When Hg3ZrSe2Br6 (P21/c) is calculated with r2SCAN+rVV10, the electron effective mass is 1.00 mₑ.
We ran r2SCAN+rVV10 on CsYPuBr6 (cesium yttrium plutonium bromide) (P-31c) and found that its electron effective mass is 8.50 mₑ.
We ran r2SCAN+rVV10 shifted to the HSE06 gap on diindium pentatelluride (In2Te5) (C2/m) and found that its calculated absorption onset relative to the band gap is 0.54 eV, its threshold energy for direct absorption of 10 per micrometer is 1.92 eV, its direct absorption coefficient at 589 nm is 23 per μm and its theoretical maximum power conversion efficiency of a 0.5 μm thick solar cell from direct absorption is 17.8 %.
We ran r2SCAN on WTe3O12 (P2) and found that its modulus of rigidity is 38.5 GPa, its Young's modulus E is 100 GPa, its Poisson's ratio is 0.30, its calculated density is 5.94 g/cc, its incompressibility K is 72.0 GPa and its universal anisotropy index (5G_V/GR + KV/KR − 6) is 1.6.
When Ac2VN3 (actinium vanadium nitride) (C2/c) is calculated with r2SCAN, the μ_0M_s is 0.084 T and the DOS spin polarization at EF is 10 %.
We ran r2SCAN+rVV10 shifted to the HSE06 gap on C14H10N2Se (C2/c) and found that its threshold energy for direct absorption of 1 per micrometer is 3.62 eV, its calculated absorption onset relative to the band gap is 0.05 eV, its threshold energy for direct absorption of 10 per micrometer is 3.64 eV, its direct absorption coefficient at 589 nm is 0.00 per μm and its theoretical maximum power conversion efficiency of a 0.5 μm thick solar cell from direct absorption is 0.8 %.
When ZnPtTaO6 (P42nm) is calculated with r2SCAN, the bulk resistivity times mean free path along the axis where the product is largest is 120 ×10⁻¹⁶ Ω m² and the spin polarisation of the current is -93 %.
We ran r2SCAN+U+rVV10 shifted to the HSE06 gap on Tl3MnIn3Cl8 (thallium manganese indium chloride) (R-3m) and found that its calculated absorption onset relative to the band gap is 0.17 eV, its threshold energy for direct absorption of 10 per micrometer is 3.41 eV, its direct absorption coefficient at 589 nm is 0.00 per μm and its theoretical maximum power conversion efficiency of a 0.5 μm thick solar cell from direct absorption is 8.1 %.
We ran r2SCAN on La6RhIr intermetallic (P-31c) and found that its bandwidth of hyperbolic dispersion is 0.00 eV and its average interband ε₂ between 800 and 2500 nm is 40.
When C13H18N2O6 (P-1) is calculated with r2SCAN+rVV10, the ΔHf is -0.44 eV atom⁻¹.
When RbMnNpO6 (P312) is calculated with r2SCAN, the abs(m_spin) on Mn (SOC) is 2.42 Bohr magnetons.
When PaTeI2 (Cm) is calculated with r2SCAN+rVV10, the abs(m_spin) on Pa (SOC) is 0.84 Bohr magnetons and the net spin moment with SOC is 0.96 μB per formula unit.
We ran r2SCAN on ZrNbZn4 intermetallic (F-43m) and found that its imaginary part of the interband dielectric function at 3 eV is 16 and its imaginary part of the interband dielectric function at 5 eV is 8.2.
We ran r2SCAN+U on Pb2MnNpO6 (lead manganese neptunium oxide) (P21/c) and found that its net spin moment is 0.60 Bohr magnetons per atom.
We ran r2SCAN on Ba2Pd4Ge3As (P-4m2) and found that its reflectivity for light of wavelength 450 nm is 35 %, its reflectivity for light of wavelength 550 nm is 58 %, its reflectivity for light of wavelength 633 nm is 64 % and its reflectivity for light of wavelength 650 nm is 65 %.
When KTl2AuO2 (potassium thallium gold oxide) (Pnnm) is calculated with HSE06, the calculated direct band gap is 1.33 eV, the calculated band gap with SOC is 0.83 eV and the calculated lowest direct energy gap with spin–orbit effects is 1.22 eV.
We ran r2SCAN on Sr4CeHfO8 (P2/m) and found that its mean Bader atomic volume of strontium is 16.7 Å³, its mean Bader atomic volume of cerium is 15.7 Å³, its mean Bader atomic volume of hafnium is 10.7 Å³ and its mean Bader atomic volume of oxygen is 15.6 Å³.
When Sc4Ir2Pd intermetallic (R-3m) is calculated with r2SCAN, the average net Bader charge per Sc atom is 1.55 e, the average net Bader charge per Ir atom is -2.50 e and the average net Bader charge per Pd atom is -1.20 e.
We ran r2SCAN on B2 HfCo (Pm-3m) and found that its imaginary part of the interband dielectric function at 3 eV is 19 and its imaginary part of the interband dielectric function at 5 eV is 11.
We ran r2SCAN on CoTi3Se6 (cobalt titanium selenide) (R-3) and found that its volume per atom is 19.9 Å3/atom.
We ran r2SCAN on Rb2GdDyO4 (rubidium gadolinium dysprosium oxide) (P-3m1) and found that its volume per atom is 17.3 Å3/atom.
We ran HSE06 on In2SiF8 (C2/m) and found that its calculated direct band gap is 3.37 eV and its calculated band gap with SOC is 3.23 eV.
We ran r2SCAN on SrAu6Al intermetallic (R-3m) and found that its imaginary part of the interband dielectric function at 3 eV is 7.6 and its imaginary part of the interband dielectric function at 5 eV is 4.6.
When Li4CuPu3S8 (R-3m) is calculated with r2SCAN, the abs(m_spin) on Cu (SOC) is 0.21 Bohr magnetons, the abs(m_spin) on Pu (SOC) is 4.14 Bohr magnetons and the net spin moment with SOC is 12.53 μB per formula unit.
When Ba2Cu2SeSF2 (P4mm) is calculated with r2SCAN, the Vzz(Cu) is -1.30 ×10²¹ V/m², the EFG asymmetry parameter η at the Cu site is 0.94, the modulus of the copper nuclear quadrupole coupling e²Qq/h is 6.90 MHz, the Cu NQR frequency ν_NQR (highest line) is 3.92 MHz, the Vzz(Se) is 0.98 ×10²¹ V/m² and the EFG asymmetry parameter η at the Se site is 0.00.
When RaVN2 (radium vanadium nitride) (Cmce) is calculated with r2SCAN, the mean Bader atomic volume of radium is 28.0 Å³, the mean Bader atomic volume of vanadium is 8.8 Å³ and the mean Bader atomic volume of nitrogen is 16.6 Å³.
When CeTh4O10 (cerium thorium oxide) (R-3m) is calculated with r2SCAN+SOC, the spin-splitting energy ΔE (VB) is 0.00 meV, the VB spin-splitting coefficient α is 0.00 eV Å, the magnitude of the conduction-band spin splitting is 0.00 meV and the conduction band spin splitting parameter αc is 0.00 eV Å.
We ran r2SCAN+U on CuRh3O6 (copper rhodium oxide) (Cmmm) and found that its free-carrier plasma frequency is 2.14 eV, its root-mean-square Fermi velocity is 2.10 ×10⁵ m/s, its resistivity–mean free path product (ρλ) is 29.2 ×10⁻¹⁶ Ω m², its lowest Drude plasma frequency is 0.78 eV, its ωp,max is 3.44 eV and its resistivity–mean free path product along the best axis is 13.1 ×10⁻¹⁶ Ω m².
We ran r2SCAN+rVV10 shifted to the HSE06 gap on Ba3In2As4 (barium indium arsenide) (C2/m) and found that its calculated absorption onset relative to the band gap is 0.27 eV, its threshold energy for direct absorption of 10 per micrometer is 1.95 eV, its direct absorption coefficient at 589 nm is 26 per μm and its theoretical maximum power conversion efficiency of a 0.5 μm thick solar cell from direct absorption is 10.6 %.
We ran r2SCAN+rVV10 shifted to the HSE06 gap on C8H8Br2N4O2Re (C2/c) and found that its calculated absorption onset relative to the band gap is 0.05 eV, its threshold energy for direct absorption of 10 per micrometer is 3.44 eV, its direct absorption coefficient at 589 nm is 0.00 per μm and its theoretical maximum power conversion efficiency of a 0.5 μm thick solar cell from direct absorption is 16.3 %.
We ran r2SCAN shifted to the HSE06 gap on K2Sr2TeO6 (C2/m) and found that its long-wavelength limit of the optical refractive index n∞ is 1.68, its ε_inf is 2.83, its refractive index at 589 nm is 1.71, its optical birefringence (λ → ∞) is 0.047, its refractive-index anisotropy at 589 nm is 0.050 and its Abbe number Vd is 40.
When SrY2Mg intermetallic (P4mm) is calculated with r2SCAN, the average net Bader charge per Sr atom is 1.02 e and the average net Bader charge per Mg atom is -1.05 e.